tetragonal Ag2Au6Zn in #136; r²SCAN; density of states at the Fermi level: 0.27 per eV per atom